At the DFT (r2SCAN) level, Zr2CrNi9 (P4/mmm) shows a formation enthalpy of -0.24 eV atom⁻¹. According to r2SCAN+U, La2CoCrO6 (lanthanum cobalt chromium oxide) (P21/c) has a formation enthalpy of -2.87 eV atom⁻¹. At the DFT (r2SCAN) level, Ca4MgIn3 (R-3m) shows a formation enthalpy of -0.48 eV atom⁻¹. At the DFT (r2SCAN) level, the Gd-Ru-Pt compound Gd2RuPt (P4/mmm) shows a formation enthalpy of -0.76 eV atom⁻¹. According to DFT (r2SCAN), the La-Pd-Cu-In compound LaPdCuIn (R3m) has a formation enthalpy of -0.55 eV atom⁻¹. According to DFT (r2SCAN), MnCo7 (Fm-3m) has a formation enthalpy of 0.00 eV atom⁻¹. At the DFT (r2SCAN) level, SmRhSi3 (samarium rhodium silicide) (I4mm) shows a formation enthalpy of -0.83 eV atom⁻¹. At the r2SCAN+U level, CsSn2VF8 (cesium tin vanadium fluoride) (P-1) shows a formation enthalpy of -2.77 eV atom⁻¹. According to DFT (r2SCAN), CsLuO8Te3 (R-3) has a formation enthalpy of -1.80 eV atom⁻¹. At the DFT (r2SCAN) level, Li2BaSe2 (lithium barium selenide) (I4/mmm) shows a formation enthalpy of -1.78 eV atom⁻¹. At the DFT (r2SCAN) level, La2Rh3Bi2 (I213) shows a formation enthalpy of -0.78 eV atom⁻¹. At the r2SCAN+rVV10 level, GeLa2NSr (P4/mmm) shows a formation enthalpy of -1.00 eV atom⁻¹.